Simulation summary

PBE0@PBE predicts that a sheet of brucite MgH2O2 (space group P-3m1) (2 layers) has an electron affinity of 0.5 eV. vdW-DF gives a (11-20)-oriented surface of AlBN<sub>2</sub> (space group No. 156) (4.3-Å-thick slab) an electron affinity of 3.1 eV. PBEsol gives a (010)-oriented surface of In<sub>2</sub>O<sub>3</sub> (space group No. 60) (5.5-Å-thick slab) an electron affinity of 5.6 eV. In experiments on In2O3 (Ia-3), the electron affinity is 4.5 eV. RPBE gives a (110)-oriented surface of rock-salt LiCl (14.6-Å-thick slab) an electron affinity of 1.5 eV. PBEsol gives a (010)-oriented surface of Al<sub>2</sub>GaIn<sub>2</sub>P<sub>5</sub> (space group No. 8) (4.0-Å-thick slab) an electron affinity of 3.8 eV. WC gives a (001)-oriented surface of MoHfN<sub>2</sub>O<sub>2</sub> (space group No. 12) (13.0-Å-thick slab) an electron affinity of 5.8 eV. HSE06 gives a (11-20)-oriented surface of AlBAs<sub>2</sub> (space group No. 160) (9.3-Å-thick slab) an electron affinity of 4.3 eV. PBEsol predicts that Se substituting for I in a sheet of Sb2S2BrI (16.7% Se) (remark: doubtful) has an electron affinity of 5.5 eV. HSE06 gives a (110)-oriented surface of chalcopyrite AlAgS<sub>2</sub> (8.0-Å-thick slab) an electron affinity of 3.6 eV. LDA gives a (110)-oriented surface of chalcopyrite SnMgAs<sub>2</sub> (space group No. 122) (4.3-Å-thick slab) an electron affinity of 4.3 eV. PBE+D3 gives a two-dimensional crystal of Ga<sub>2</sub>SeS (space group No. 156) (1 ML) (remark: doubtful) an electron affinity of 3.6 eV. PBE0@PBE predicts that a (11-20)-oriented surface of CdMgTe<sub>2</sub> (space group No. 156) (4.6-Å-thick slab) has an electron affinity of 2.6 eV.